Simulation summary

Q: What does r2SCAN+rVV10 give for Mg/Zr co-substituted wurtzite GaN with cation-site fractions of 16.7% Mg and 16.7% Zr ((0001) film, +2% biaxial strain, one Ga<sub>32</sub>Mg<sub>8</sub>Zr<sub>8</sub>N<sub>48</sub> SQS) (remark: not checked against measurements)?
A: The static permittivity perpendicular to c (at fixed strain) is 11.22 and the static permittivity along c (at fixed strain) is 14.97.

Q: What does r²SCAN give for an O atom (bonded to 1 In and 2 Zn; 3.70 Å from the defect) at an O vacancy (charge +2; the missing O was bonded to 1 Ga and 3 Zn; nearest metals Zn at 1.8 Å, Ga at 2.0 Å, Zn at 2.8 Å, Zn at 2.8 Å and In at 3.5 Å) in low-density amorphous structure of InGaZnO<sub>4</sub> at 5.24 grams per cubic centimetre (remark: such values missed their lab check; a learned potential made the glass; includes a lasting rearrangement of the glass)?
A: The quadrupole coupling C_Q of ¹⁷O is 5.05 MHz and the field-gradient asymmetry η is 0.50.

Q: What does r²SCAN give for an unsupported nanowire of diameter 0.43 nm with its axis along [2-1-10], made of TaN (P-6m2, #187) (wire stoichiometry Ta<sub>2</sub>N<sub>2</sub>, 4 atoms in the 1D unit cell) (remark: not checked against measurements; magnetic here, unlike the bulk, perhaps spuriously)?
A: The excess energy over the bulk crystal (0 K) is 2.104 eV/atom and the excess energy per nominal surface area (0 K) is 3.38 J/m².

Q: What does PBEsol ΔSCF on r2SCAN+rVV10 geometries give for a surface Al atom (bonded to 6 Ru and 4 Al, and to Al of the adsorbate; 0.1 Å below the adsorbate-free surface's top heavy atom) beside intact adsorbed AlMeCl2 on bare RuAl(110) (coverage 1.00 per nm²) (remark: its lab check passed, but had no case like this; at best metastable, as a reacted form is lower)?
A: The core-level Al 2p3/2 binding-energy shift (relative to the substrate's own line) is 0.17 eV.